Formula; Space group; Method; Result
SrCa(CO3)2; Pmc21; r2SCAN; "C 2p orbital occupancy per atom 1.4; carbon 2p band centre (filled states only, valence band top at zero) -5.92 eV; O 2p orbital occupancy per atom 4.9; oxygen 2p band centre (filled states only, valence band top at zero) -3.05 eV"
V3(P2S6)2; C2; r²SCAN+rVV10; "V 3d orbital occupancy per atom 3.7; occupied V 3d band center relative to the Fermi level -1.63 eV; P 3p orbital occupancy per atom 2.9; S 3p orbital occupancy per atom 4.5; occupied S 3p band center relative to the Fermi level -3.52 eV"
lead zirconium titanium oxide (Pb4Zr3TiO12); Pm; r2SCAN; "Pb 6s orbital occupancy per atom 1.8; lead 6s band centre (filled states only, valence band top at zero) -5.49 eV; Pb 6p orbital occupancy per atom 0.9; lead 6p band centre (filled states only, valence band top at zero) -2.89 eV; Zr 4d orbital occupancy per atom 1.8; zirconium 4d band centre (filled states only, valence band top at zero) -3.28 eV"
Mg2Zr; Cmcm; r2SCAN; "Zr 4d orbital occupancy per atom 3.5; occupied Zr 4d band center relative to the Fermi level -1.39 eV"
TiNiAuAl intermetallic; F-43m; r2SCAN; "Al 3p orbital occupancy per atom 2.7; occupied Al 3p band center relative to the Fermi level -3.84 eV"
Sb2(SO4)3; R-3c; r2SCAN; "O 2p orbital occupancy per atom 4.8; oxygen 2p band centre (filled states only, valence band top at zero) -3.77 eV"
CaRe3(OH)3S4·3H2O; P-3; r²SCAN+rVV10; "S 3p orbital occupancy per atom 4.5; sulfur 3p band centre (filled states only, valence band top at zero) -2.77 eV"
NH4KI2; I41/amd; r2SCAN; "K 3p orbital occupancy per atom 6.0; potassium 3p band centre (filled states only, valence band top at zero) -12.39 eV; N 2p orbital occupancy per atom 4.2; nitrogen 2p band centre (filled states only, valence band top at zero) -8.44 eV; H 1s orbital occupancy per atom 0.5; hydrogen 1s band centre (filled states only, valence band top at zero) -8.44 eV"
LiPb2B5O10; P21/m; r2SCAN; "O 2p orbital occupancy per atom 4.9; oxygen 2p band centre (filled states only, valence band top at zero) -3.30 eV"
Fe4RuRh15 intermetallic; P4/mmm; r2SCAN; "Fe 3d orbital occupancy per atom 6.4; occupied Fe 3d band center relative to the Fermi level -3.69 eV; Ru 4d orbital occupancy per atom 7.1; occupied Ru 4d band center relative to the Fermi level -3.14 eV; Rh 4d orbital occupancy per atom 8.2; occupied Rh 4d band center relative to the Fermi level -2.96 eV"
C29H32N4O4; I-4; r²SCAN+rVV10; "C 2p orbital occupancy per atom 2.7; carbon 2p band centre (filled states only, valence band top at zero) -5.52 eV; H 1s orbital occupancy per atom 0.6; hydrogen 1s band centre (filled states only, valence band top at zero) -6.54 eV; O 2p orbital occupancy per atom 4.2; oxygen 2p band centre (filled states only, valence band top at zero) -5.06 eV"
cobalt aluminum germanide (CoAl6Ge2); P-62m; r2SCAN; "Co 3d orbital occupancy per atom 8.1; occupied Co 3d band center relative to the Fermi level -2.21 eV; Al 3p orbital occupancy per atom 1.9; occupied Al 3p band center relative to the Fermi level -4.79 eV; Ge 4s orbital occupancy per atom 1.3; occupied Ge 4s band center relative to the Fermi level -8.83 eV"
titanium vanadium silicide (Ti5V5Si6); Amm2; r2SCAN; "Ti 3d orbital occupancy per atom 3.0; occupied Ti 3d band center relative to the Fermi level -1.79 eV; V 3d orbital occupancy per atom 4.1; occupied V 3d band center relative to the Fermi level -1.90 eV; Si 3p orbital occupancy per atom 3.1; occupied Si 3p band center relative to the Fermi level -3.48 eV"
La2Au4Zn3Sn intermetallic; P-4m2; r2SCAN; "La 5d orbital occupancy per atom 2.3; occupied La 5d band center relative to the Fermi level -2.45 eV; La 4f orbital occupancy per atom 0.2; occupied La 4f band center relative to the Fermi level -1.86 eV; Au 5d orbital occupancy per atom 9.7; occupied Au 5d band center relative to the Fermi level -4.97 eV"
SrScIn intermetallic; P4/nmm; r2SCAN; "Sc 3d orbital occupancy per atom 1.7; occupied Sc 3d band center relative to the Fermi level -1.00 eV; In 5s orbital occupancy per atom 1.4; occupied In 5s band center relative to the Fermi level -5.33 eV; In 5p orbital occupancy per atom 3.4; occupied In 5p band center relative to the Fermi level -1.08 eV"
Cs2RuO2F4; C2/m; r2SCAN; "Cs 5p orbital occupancy per atom 5.9; cesium 5p band centre (filled states only, valence band top at zero) -6.23 eV; Ru 4d orbital occupancy per atom 5.4; ruthenium 4d band centre (filled states only, valence band top at zero) -4.36 eV; O 2p orbital occupancy per atom 4.5; oxygen 2p band centre (filled states only, valence band top at zero) -2.89 eV"
MnPd5Zn6 intermetallic; Immm; r2SCAN; "Mn 3d orbital occupancy per atom 5.6; occupied Mn 3d band center relative to the Fermi level -3.31 eV; Pd 4d orbital occupancy per atom 9.6; occupied Pd 4d band center relative to the Fermi level -3.38 eV; Zn 3d orbital occupancy per atom 10; occupied Zn 3d band center relative to the Fermi level -7.53 eV"
CsTlBr4; P212121; r²SCAN+rVV10; "Cs 5p orbital occupancy per atom 6.0; cesium 5p band centre (filled states only, valence band top at zero) -6.55 eV; Tl 6s orbital occupancy per atom 1.1; thallium 6s band centre (filled states only, valence band top at zero) -5.79 eV; Tl 6p orbital occupancy per atom 1.4; Br 4p orbital occupancy per atom 5.4"
MgInSn6; P4/mmm; r2SCAN; "In 5s orbital occupancy per atom 1.5; occupied In 5s band center relative to the Fermi level -4.36 eV; In 5p orbital occupancy per atom 1.6; occupied In 5p band center relative to the Fermi level -4.23 eV; Sn 5s orbital occupancy per atom 1.7; occupied Sn 5s band center relative to the Fermi level -6.61 eV"
MgTi2CoIr2Al2; P-4m2; r2SCAN; "Al 3p orbital occupancy per atom 2.7; occupied Al 3p band center relative to the Fermi level -3.48 eV"
Ba4OSe3; Pmm2; r²SCAN+rVV10; "Ba 5p orbital occupancy per atom 6.0; barium 5p band centre (filled states only, valence band top at zero) -11.92 eV; O 2p orbital occupancy per atom 5.4; oxygen 2p band centre (filled states only, valence band top at zero) -0.94 eV; Se 4p orbital occupancy per atom 5.4; selenium 4p band centre (filled states only, valence band top at zero) -0.97 eV"
Ta4NbRu5 intermetallic; P4/mmm; r2SCAN; "Ta 5d orbital occupancy per atom 3.8; occupied Ta 5d band center relative to the Fermi level -3.59 eV; Nb 4d orbital occupancy per atom 4.1; occupied Nb 4d band center relative to the Fermi level -2.43 eV; Ru 4d orbital occupancy per atom 7.3; occupied Ru 4d band center relative to the Fermi level -3.36 eV"
terlinguaite (Hg2OCl); -; r²SCAN+rVV10; "Hg 5d orbital occupancy per atom 9.8; mercury 5d band centre (filled states only, valence band top at zero) -5.64 eV; O 2p orbital occupancy per atom 5.1; oxygen 2p band centre (filled states only, valence band top at zero) -2.65 eV; Cl 3p orbital occupancy per atom 5.7; chlorine 3p band centre (filled states only, valence band top at zero) -2.19 eV"
Ru2GaGe; P4/mmm; r2SCAN; "Ru 4d orbital occupancy per atom 7.5; occupied Ru 4d band center relative to the Fermi level -2.28 eV; Ga 4s orbital occupancy per atom 1.0; occupied Ga 4s band center relative to the Fermi level -7.54 eV; Ga 4p orbital occupancy per atom 2.0; occupied Ga 4p band center relative to the Fermi level -4.15 eV"
FrAuGa; Cmce; r2SCAN; "Au 5d orbital occupancy per atom 9.7; occupied Au 5d band center relative to the Fermi level -4.52 eV; Ga 4s orbital occupancy per atom 1.4; occupied Ga 4s band center relative to the Fermi level -6.35 eV; Ga 4p orbital occupancy per atom 2.5; occupied Ga 4p band center relative to the Fermi level -2.60 eV"
B2 ScZn; Pm-3m; r2SCAN; "Sc 3d orbital occupancy per atom 2.1; occupied Sc 3d band center relative to the Fermi level -1.58 eV; Zn 3d orbital occupancy per atom 9.9; occupied Zn 3d band center relative to the Fermi level -7.24 eV"
CaNi8In3; R3m; r2SCAN; "Ni 3d orbital occupancy per atom 8.9; occupied Ni 3d band center relative to the Fermi level -1.69 eV; In 5s orbital occupancy per atom 1.2; occupied In 5s band center relative to the Fermi level -6.19 eV; In 5p orbital occupancy per atom 2.4; occupied In 5p band center relative to the Fermi level -3.95 eV"
brownmillerite Ca2FeGaO5; -; r²SCAN+U; "Fe 3d orbital occupancy per atom 5.7; iron 3d band centre (filled states only, valence band top at zero) -5.90 eV; Ga 4s orbital occupancy per atom 0.5; gallium 4s band centre (filled states only, valence band top at zero) -6.62 eV; Ga 4p orbital occupancy per atom 0.8; gallium 4p band centre (filled states only, valence band top at zero) -4.31 eV"
C11H18CdO10; P-1; r²SCAN+rVV10; "O 2p orbital occupancy per atom 4.8; oxygen 2p band centre (filled states only, valence band top at zero) -4.43 eV"
La2PdPt3Al4; P-4m2; r2SCAN; "Pt 5d orbital occupancy per atom 9.0; occupied Pt 5d band center relative to the Fermi level -3.78 eV; Al 3p orbital occupancy per atom 2.1; occupied Al 3p band center relative to the Fermi level -3.09 eV"
platinum boride (Pt3B2); R-3c; r2SCAN; "Pt 5d orbital occupancy per atom 8.8; occupied Pt 5d band center relative to the Fermi level -4.68 eV; B 2p orbital occupancy per atom 2.5; occupied B 2p band center relative to the Fermi level -5.93 eV"
potassium nickel hydride (K2NiH6); Fm-3m; r2SCAN; "K 3p orbital occupancy per atom 6.0; potassium 3p band centre (filled states only, valence band top at zero) -11.53 eV; Ni 3d orbital occupancy per atom 8.7; nickel 3d band centre (filled states only, valence band top at zero) -0.59 eV; H 1s orbital occupancy per atom 1.3; hydrogen 1s band centre (filled states only, valence band top at zero) -1.08 eV"